Ta(110) [Im-3m]/Mg2GeO4(110) [Fd-3m] Schottky contact by r²SCAN+rVV10 with HSE06 band edges (remark: this method failed a lab check: a barrier's change between two metals on one substrate) -> n-type Schottky barrier height 1.15 eV, p-type Schottky barrier height 4.10 eV